DFT results

At the vdW-DF-C09 level, the HfPt₂Si₂ (100) surface (space group I4/mmm) (5.9 Å thick) shows a WF of 4.64 eV.

According to PBEsol, the BaPt₂GeBi (100) surface (space group P2₁/m) (4.8 Å thick) has a WF of 3.16 eV.

According to HSE06, the VPd₂Au (112̄0) surface (space group R3m) (8.3 Å thick) has a WF of 4.43 eV.

At the HSE06 level, the (110) surface of Ca3CuN2O (space group P4/mmm) (12.3 Å film) shows a WF of 3.40 eV.

At the r²SCAN level, a (110)-oriented slab of FeCoAl₂ (approx. thickness 8 Å, Ir instead of the outermost Co) (remark: doubtful) shows a WF of 4.86 eV.

At the HISS level, a two-dimensional structure of Hf₂VS₄Te₂ (remark: doubtful: this k-mesh is coarse for a metal) shows a WF of 6.39 eV.

According to r²SCAN, a (001)-oriented slab of CmAs (~12 Å thick) has a WF of 3.84 eV.

According to HSE06, the titanium arsenide (001) surface (space group P2₁3) (5.0 Å thick) (remark: doubtful) has a WF of 4.50 eV.

At the PBEsol level, the (001) surface of SrPdP (space group P213) (9.5 Å film) shows a WF of 3.60 eV.

According to r2SCAN+rVV10, the (110) surface of ScHfRuCo (space group F-43m) (8.9 Å film) has a WF of 4.33 eV.

At the LDA level, the CuInSn (110) surface (space group F4̄3m) (13.4 Å thick) shows a WF of 4.34 eV.

According to MS0, the LaRh₂B₂N (100) surface (space group I4/mmm) (9.7 Å thick) has a WF of 3.78 eV.

At the LDA level, the Mn₃Zn₂Ga₂ (100) surface (space group C2/m) (13.4 Å thick) shows a WF of 4.41 eV.

According to HISS, the (10-11) surface of Co2ZnSn4 (space group R-3m) (10.8 Å film) has a WF of 4.69 eV.

According to PBEsol, the HfZrPd₄In₂ (112̄0) surface (space group P6̄m2) (11.2 Å thick) has a WF of 4.43 eV.

At the PBEsol level, the (110) surface of Zr2VN2 (space group C2/m) (8.2 Å film) shows a WF of 2.94 eV.

According to TASK, the Ir₂Rh (001) surface (space group I4₁/amd) (5.7 Å thick) has a WF of 4.81 eV.

According to vdW-DF3-opt2, the PtNiZn₃ (010) surface (space group C2/c) (13.6 Å thick) has a WF of 4.05 eV.

According to optB86b-vdW, the V₄W (0001) surface (space group R3̄m) (13.0 Å thick) has a WF of 4.07 eV.

According to HISS, the YB (100) surface (space group Cmcm) (8.8 Å thick) has a WF of 3.81 eV.

According to HISS, the hexagonal yttrium disilicide (101̄1) surface (15.7 Å thick) has a WF of 4.10 eV. As measured, YSi2 (phase not stated) has a work function of 3.48 eV (thermionic emission).

According to LDA, the (100) surface of MgZn3O4 (space group Cmcm) (7.8 Å film) has a WF of 6.10 eV.

At the HSE06 level, the HfSnSe₂Te₂ (100) surface (space group C2/m) (12.5 Å thick) (remark: doubtful: this k-mesh is coarse for a metal) shows a WF of 5.56 eV.

At the HISS+SOC level, a (010)-oriented slab of Nb₅Ni (parent-cubic {110} orientation, thickness of about 13 Å, with replacement of the outermost niobium by titanium) shows a WF of 4.32 eV.

According to AM05, the Ag₄CuIn (112̄0) surface (space group P3m1) (5.9 Å thick) has a WF of 4.03 eV.

At the HISS+SOC level, the Rh₂B (010) surface (space group Pnma) (7.5 Å thick) shows a WF of 4.70 eV.

At the AM05 level, the (010) surface of La2NiAu2 (space group C2/m) (4.0 Å film) shows a WF of 1.72 eV.

At the BEEF-vdW level, a (101̄0)-oriented slab of Sc₃IrGa₂Al₃ (thickness ≈ 12 Å, indices referred to the ordered cell, Sn substituted for the outermost Ga) shows a WF of 3.90 eV.

At the PBEsol level, the CaNiAl (010) surface (space group Pbcm) (11.2 Å thick) shows a WF of 3.18 eV.

At the HISS level, the (10-10) surface of Fe5Sn (space group P-3m1) (3.5 Å film) shows a WF of 3.67 eV.

At the LDA level, the (100) surface of Nb3Rh7 (space group C2/m) (20.6 Å film) shows a WF of 4.36 eV.

At the PBEsol level, a (0001) film of Cu3Sn (about 8 Å thick, with Sb for the outermost Sn) shows a WF of 4.46 eV.